Calculated properties

With r2SCAN+SOC, we obtain for substitutional S on the P site (9-fold site) in YbRh6P4 (P3) (1-in-12 replacement) (remark: doubtful: it includes the strain energy of another functional's geometry) a substitution energy E_sub of 1.8 eV.
Calculations on the (010) surface of Sc3GaN4 (C2/m) (7.8 Å film) with HSE12+SOC yield an ionisation energy of 4.2 eV.
With r2SCAN meta-GGA, we obtain for CsHg (P-1) a cell parameter a of 7.294 Å, a unit-cell edge length b of 7.598 Å and a unit-cell edge length c of 7.688 Å.
With DFT (PBEsol), we obtain for a neutral W vacancy (site 2 of 3) in W3Rh5 (Amm2) (W-rich environment, 32 atoms per supercell) a defect formation energy of 2.3 eV.
With r2SCAN+rVV10, we obtain for Pb substituting for Ga (site 2 of 4) in Ga3PSb2 (Pmm2) (1 in 12) a computed occupied-unoccupied gap of 0.000 eV.
With DFT (PBEsol), we obtain for the (100) surface of Sc2MnRh3 (Cmmm) (6.5 Å film) a N(E) within ~0.2 eV of EF of 0.595 states/eV per atom, a spin polarization ratio near the Fermi energy of -10.67 % and a maximum local spin moment of 4.067 μB.
Calculations on a neutral Co antisite on the Ge site in melilite-type Ba2CoGe2O7 (24-atom supercell) with r2SCAN meta-GGA yield an average outward relaxation of the first-neighbor shell around the defect of 0.082 Å and a largest host-atom relaxation distance of 0.119 Å.
Calculations on the (001) surface of FeRh2Al8 (Immm) (16.0-Å-thick slab) with PBEsol+DMFT (remark: not the ground state) yield a largest long-lived d-shell local moment in the paramagnetic state of 0.692 μB, a largest instantaneous d-shell magnetic moment of 1.814 μB and a quasiparticle mass renormalization of 1.612.
Calculations on a neutral Al vacancy (14-fold site) in Mn2Al5 (R-3m) (28-atom supercell) with MGGAC yield a N(E) within ~0.4 eV of EF of 0.583 states/eV per atom.
Calculations on substitutional B on the Si site in Ag2ZnSiTe4 (I-42m) (1-in-5 replacement) with rev-vdW-DF2 (remark: doubtful) yield a substitution energy E_sub of 1.1 eV.
With r2SCAN meta-GGA, we obtain for the (0001) surface of MgPd3Au3 (P63/m) (9.3-Å-thick slab) a mean nearest-neighbour (NN) spacing of 2.777 Å, a film thickness (nucleus to nucleus) of 7.140 Å and a smallest interatomic separation of 2.773 Å.
Calculations on an isolated sheet of Mo2SeTe3 (P2/m) (4L) with r2SCAN+rVV10 yield a mean nearest-neighbour (NN) spacing of 2.626 Å, a thickness excluding van der Waals radii of 24.84 Å and a mean interlayer distance of 7.042 Å.
Calculations on the (100) surface of V7Sn (I4/mmm) (10.6-Å-thick slab) with DFT-LDA (remark: doubtful: it includes the strain energy of another functional's geometry) yield a surface energy γ of 2.5 J m-2.
With DFT (PBEsol), we obtain for Na substituting for Pd (site 1 of 2) in D022 NbPd3 (I4/mmm) (1 in 27) a substitution energy E_sub of 2.3 eV.
Calculations on substitutional Sb on the Mg site in MgVO3 (Cmcm) (12.5% Sb-doped) with r2SCAN meta-GGA yield a total magnetic moment per cell of 9 μB and a maximum local spin moment of 1.335 μB.
Calculations on the (101) surface of AgSn (I4/m) (8.9-Å-thick slab) with r2SCAN+D3(BJ) yield a computed electronic band gap of 0.0 eV.